Computed values

wz-Al0.75Sc0.25N with a cation-site B concentration of 8.33% ((0001) film, in-plane biaxial strain -1%, a single quasi-random Al32Sc12B4N48 configuration) was studied in PBEsol (remark: the same calculation in r2SCAN+rVV10 missed its lab check), where its high-frequency dielectric constant perpendicular to the c axis equals 5.34 and its ε_∞ parallel to c equals 5.57.
wz-GaN with a cation-site Lu concentration of 33.3% ((0001) film, in-plane biaxial strain -1%, a single quasi-random Ga32Lu16N48 configuration) was studied in LDA (remark: the same calculation in r2SCAN+rVV10 missed its lab check), where its high-frequency dielectric constant perpendicular to the c axis equals 6.21 and its ε_∞ parallel to c equals 6.37.
Within r2SCAN+rVV10, wurtzite AlN with La on 8.33% of the cation sites (stress-free, one quasi-random Al44La4N48 cell) (remark: this method missed its lab check) is found to have a high-frequency dielectric constant perpendicular to the c axis of 4.67 and an ε_∞ parallel to c of 4.82.
Within r2SCAN+rVV10, wurtzite AlN with Mg on 8.33% of the cation sites and Si on 8.33% of the cation sites ((0001) film at +1% biaxial strain, one quasi-random Al40Mg4Si4N48 cell) (remark: this method missed its lab check) is found to have a high-frequency dielectric constant perpendicular to the c axis of 4.25 and an ε_∞ parallel to c of 4.42.
wurtzite GaN with Ca on 25% of the cation sites and Ti on 25% of the cation sites (stress-free, one quasi-random Ga24Ca12Ti12N48 cell) was studied in PBEsol (remark: the same calculation in r2SCAN+rVV10 missed its lab check), where its high-frequency dielectric constant perpendicular to the c axis equals 6.67 and its ε_∞ parallel to c equals 6.75.
wurtzite-structure AlN with 6.25% cation-site occupancy by hafnium and 2.08% charge-compensating metal-site vacancies ((0001) film, in-plane biaxial strain -3%, a single quasi-random Al44Hf3N48 configuration) was studied in LDA (remark: the same calculation in r2SCAN+rVV10 missed its lab check), where its high-frequency dielectric constant perpendicular to the c axis equals 4.67 and its ε_∞ parallel to c equals 4.95.
wz-ZnO with a cation-site Mg concentration of 16.7% ((0001) film, in-plane biaxial strain +1%, a single quasi-random Zn40Mg8O48 configuration) was studied in r2SCAN+rVV10 (remark: this method missed its lab check), where its high-frequency dielectric constant perpendicular to the c axis equals 3.99 and its ε_∞ parallel to c equals 4.03.
wurtzite AlN with Li on 4.17% of the cation sites and Ta on 4.17% of the cation sites (stress-free, one quasi-random Al44Li2Ta2N48 cell) was studied in r2SCAN+rVV10 (remark: this method missed its lab check), where its high-frequency dielectric constant perpendicular to the c axis equals 4.38 and its ε_∞ parallel to c equals 4.64.
Within r2SCAN, wurtzite-structure AlN containing 25 at.% strontium and 25 at.% hafnium relative to total cations (zero stress, one Al24Sr12Hf12N48 special quasirandom structure (SQS)) (remark: the same calculation in r2SCAN+rVV10 missed its lab check) is found to have a high-frequency dielectric constant perpendicular to the c axis of 5.38 and an ε_∞ parallel to c of 5.48.
Within PBEsol, wurtzite Al0.75Sc0.25N with 8.33% Be on the cation sublattice and 8.33% O on the anion sublattice (zero stress, one Al32Sc12Be4N44O4 special quasirandom structure (SQS)) (remark: the same calculation in r2SCAN+rVV10 missed its lab check) is found to have a high-frequency dielectric constant perpendicular to the c axis of 5.04 and an ε_∞ parallel to c of 5.33.
Within r2SCAN+rVV10, wz-ZnO with a cation-site Be concentration of 8.33% ((0001) film, in-plane biaxial strain -2%, a single quasi-random Zn44Be4O48 configuration) (remark: this method missed its lab check) is found to have a high-frequency dielectric constant perpendicular to the c axis of 4.15 and an ε_∞ parallel to c of 4.32.
Within r2SCAN, wurtzite-structure GaN containing 8.33 at.% strontium and 8.33 at.% germanium relative to total cations (zero stress, one Ga40Sr4Ge4N48 special quasirandom structure (SQS)) (remark: the same calculation in r2SCAN+rVV10 missed its lab check) is found to have a high-frequency dielectric constant perpendicular to the c axis of 5.66 and an ε_∞ parallel to c of 5.82.